Computed values

According to SG4, Au3Sn [No. 63] has a density of states within about 0.4 eV of the Fermi level of 0.398 states/eV per atom.

At the GGA-PBEsol level, cadmium(II) selenide [No. 225] shows a density of states within about 0.4 eV of the Fermi level of 0.285 states/eV per atom.

At the MS0 level, Sr3Ni4Sb4 [No. 121] shows a density of states within about 0.4 eV of the Fermi level of 0.577 states/eV per atom.

At the r²SCAN level, Zr substituting for Ca in CaMgNiGe2 [I-4m2] (1 in 5) shows a density of states within about 0.4 eV of the Fermi level of 0.324 states/eV per atom.

At the SG4 level, PtPdAl [No. 62] shows a density of states within about 0.4 eV of the Fermi level of 0.344 states/eV per atom.

At the GGA-PBEsol level, Te substituting for Cu (site 1 of 2) in Cu3AsS4 [I-42m] (1 in 12) shows a density of states within about 0.4 eV of the Fermi level of 0.366 states/eV per atom.

According to HISS, a neutral vacant Al site (site 1 of 2) in In2Al2N3P [No. 156] (32 atoms/cell) has a density of states within about 0.4 eV of the Fermi level of 0.145 states/eV per atom.

At the MS-PBEl level, Pb substituting for In (6-fold site) in Pd2In3 [P-3m1] (11.1% Pb) shows a density of states within about 0.4 eV of the Fermi level of 0.287 states/eV per atom.

At the HSE level, NiAu7 [No. 225] (remark: doubtful) shows a density of states within about 0.4 eV of the Fermi level of 0.284 states/eV per atom.

According to r2SCAN+SOC, Nb2CuSn [No. 123] has a density of states within about 0.4 eV of the Fermi level of 0.441 states/eV per atom.

At the OFR2 level, a C substitutional on O in Ba2YSnO6 [No. 225] (dopant: C, 16.7%) shows a density of states within about 0.4 eV of the Fermi level of 0.448 states/eV per atom.

At the r2SCAN+rVV10 level, neutral N in an interstitial position in Mg14MnGa [No. 187] (48 atoms/cell) shows a density of states within about 0.4 eV of the Fermi level of 0.378 states/eV per atom, a spin polarisation near the Fermi level of -13.63 % and a largest spin moment on one atom of 4.384 μB.